Calculated properties

[PBE0-D3(BJ)/SMD//B3LYP-D4 with no outer waters] the aqueous half-reaction [Co(OH)2(H2O)4]⁺ + H⁺ + e⁻ ⇌ [Co(OH)(H2O)5]⁺ (remark: the same calculation in ωB97M-V/SMD missed its lab check; the method's mean absolute error on like measurements is 0.38 V): standard-state reduction potential referenced to SHE = 2.06 V
[DD-PBE0 + transition-state theory with r²SCAN prefactors] oxygen vacancy in amorphous In–Ga–Zn–O (In:Ga:Zn = 2:3:1), mean across sites (remark: a learned potential made the glass; not checked against measurements): log10 of the vacancy hop rate (s⁻¹), lowest-barrier hop, charge state +2, 100 °C = 4.1, log10 of the vacancy hop rate (s⁻¹), lowest-barrier hop, charge state +2, 250 °C = 6.6, log10 of the vacancy hop rate (s⁻¹), lowest-barrier hop, charge state +2, 400 °C = 8.0
[HSE06 ΔSCF] SiO2 on Si0.5Ge0.5(001) biaxially strained to the Si lattice constant, O atom (bonded to 1 H at 1.05 Å and 2 Si at 1.72 to 1.73 Å; bonded to the added H; 4.2 Å into the amorphous SiO2 from the interface) at interstitial H (charge +1; 4.8 Å into the amorphous SiO2 from the interface) in a stack (remark: atoms' shifts narrowly missed their lab check; one small model of the interface; the alloy is an ordered stand-in): O 1s CLS vs. the same atom with the defect absent = 3.15 eV
[DFT-r2SCAN] cubic ruthenium aluminide [Pm-3m], Al-site Pd at the (110) generalized stacking fault, at the energy maximum along the [001] slip path, (remark: this method probably overstates the magnetism): local magnetic moment on Pd in the site adjacent to the fault plane = 0.05 μ_B, magnetic moment of Pd far from the fault = 0.00 μ_B